Simulation summary

SnCu3 in R-3m, #166 by DFT (r2SCAN) -> plasma frequency ωp 5.26 eV, root-mean-square Fermi velocity 7.74 ×10⁵ m/s, ρλ 14.6 ×10⁻¹⁶ Ω m², lowest plasma frequency ωp 4.99 eV, maximum plasma energy ħω_p 5.39 eV, resistivity scaling figure of merit ρλ for the best axis 14.3 ×10⁻¹⁶ Ω m²
Y5Si3 in I4/mcm, #140 by DFT (r2SCAN) -> plasma frequency ωp 1.90 eV, root-mean-square Fermi velocity 2.28 ×10⁵ m/s, ρλ 36.8 ×10⁻¹⁶ Ω m², lowest plasma frequency ωp 1.66 eV, maximum plasma energy ħω_p 2.32 eV, resistivity scaling figure of merit ρλ for the best axis 29.7 ×10⁻¹⁶ Ω m²
CoGa2Al6 in P-62m by DFT (r2SCAN) -> plasma frequency ωp 6.37 eV, root-mean-square Fermi velocity 9.71 ×10⁵ m/s, ρλ 12.3 ×10⁻¹⁶ Ω m², lowest plasma frequency ωp 4.82 eV, maximum plasma energy ħω_p 8.66 eV, resistivity scaling figure of merit ρλ for the best axis 6.91 ×10⁻¹⁶ Ω m²
BaLa4 in I4/mmm by DFT (r2SCAN) -> plasma frequency ωp 2.40 eV, root-mean-square Fermi velocity 2.89 ×10⁵ m/s, ρλ 27.2 ×10⁻¹⁶ Ω m², lowest plasma frequency ωp 0.99 eV, maximum plasma energy ħω_p 2.86 eV, resistivity scaling figure of merit ρλ for the best axis 19.8 ×10⁻¹⁶ Ω m²
Cd4Cs3F12 in Im-3m, #229 by DFT (r2SCAN) -> plasma frequency ωp 1.77 eV, root-mean-square Fermi velocity 2.55 ×10⁵ m/s, ρλ 40.7 ×10⁻¹⁶ Ω m²
PdDyGe in Pmmn, #59 by DFT (r2SCAN) -> plasma frequency ωp 3.16 eV, root-mean-square Fermi velocity 4.87 ×10⁵ m/s, ρλ 25.6 ×10⁻¹⁶ Ω m², lowest plasma frequency ωp 2.62 eV, maximum plasma energy ħω_p 3.78 eV, resistivity scaling figure of merit ρλ for the best axis 18.9 ×10⁻¹⁶ Ω m²
Au5Zn4Ga in P4/mmm by DFT (r2SCAN) -> plasma frequency ωp 8.03 eV, root-mean-square Fermi velocity 12.9 ×10⁵ m/s, ρλ 10.3 ×10⁻¹⁶ Ω m², lowest plasma frequency ωp 7.79 eV, maximum plasma energy ħω_p 8.15 eV, resistivity scaling figure of merit ρλ for the best axis 9.99 ×10⁻¹⁶ Ω m²
In2La in Fd-3m, #227 by DFT (r2SCAN) -> plasma frequency ωp 3.01 eV, root-mean-square Fermi velocity 3.56 ×10⁵ m/s, ρλ 24.4 ×10⁻¹⁶ Ω m²
Ta6MoPd in I4/mmm by DFT (r2SCAN) -> plasma frequency ωp 4.60 eV, root-mean-square Fermi velocity 5.42 ×10⁵ m/s, ρλ 13.9 ×10⁻¹⁶ Ω m², lowest plasma frequency ωp 3.91 eV, maximum plasma energy ħω_p 4.91 eV, resistivity scaling figure of merit ρλ for the best axis 12.2 ×10⁻¹⁶ Ω m²
Al6Ru5 in Immm, #71 by DFT (r2SCAN) -> plasma frequency ωp 4.22 eV, root-mean-square Fermi velocity 3.95 ×10⁵ m/s, ρλ 12.6 ×10⁻¹⁶ Ω m², lowest plasma frequency ωp 3.59 eV, maximum plasma energy ħω_p 5.24 eV, resistivity scaling figure of merit ρλ for the best axis 8.73 ×10⁻¹⁶ Ω m²
PdRh3La6 in P21/m, #11 by DFT (r2SCAN) -> plasma frequency ωp 1.88 eV, root-mean-square Fermi velocity 2.24 ×10⁵ m/s, ρλ 33.8 ×10⁻¹⁶ Ω m², lowest plasma frequency ωp 1.78 eV, maximum plasma energy ħω_p 2.03 eV, resistivity scaling figure of merit ρλ for the best axis 30.3 ×10⁻¹⁶ Ω m²
GaCoGe in F-43m, #216 by DFT (r2SCAN) -> plasma frequency ωp 6.77 eV, root-mean-square Fermi velocity 6.45 ×10⁵ m/s, ρλ 7.13 ×10⁻¹⁶ Ω m²
Ba2LaIn2Sb4 in C2/m by r2SCAN+rVV10 -> plasma frequency ωp 2.18 eV, root-mean-square Fermi velocity 4.03 ×10⁵ m/s, ρλ 47.4 ×10⁻¹⁶ Ω m², lowest plasma frequency ωp 1.27 eV, maximum plasma energy ħω_p 2.84 eV, resistivity scaling figure of merit ρλ for the best axis 32.7 ×10⁻¹⁶ Ω m²
CuPtFe2 in Cmmm, #65 by DFT (r2SCAN) -> plasma frequency ωp 6.26 eV, root-mean-square Fermi velocity 6.25 ×10⁵ m/s, ρλ 9.34 ×10⁻¹⁶ Ω m², lowest plasma frequency ωp 6.16 eV, maximum plasma energy ħω_p 6.36 eV, resistivity scaling figure of merit ρλ for the best axis 8.39 ×10⁻¹⁶ Ω m²
NiIr3Sb12 in R-3 by r2SCAN+rVV10 -> plasma frequency ωp 1.82 eV, root-mean-square Fermi velocity 3.40 ×10⁵ m/s, ρλ 53.3 ×10⁻¹⁶ Ω m², lowest plasma frequency ωp 1.53 eV, maximum plasma energy ħω_p 1.96 eV, resistivity scaling figure of merit ρλ for the best axis 46.8 ×10⁻¹⁶ Ω m²
TaWZn4 in F-43m by DFT (r2SCAN) -> plasma frequency ωp 3.55 eV, root-mean-square Fermi velocity 4.52 ×10⁵ m/s, ρλ 19.0 ×10⁻¹⁶ Ω m²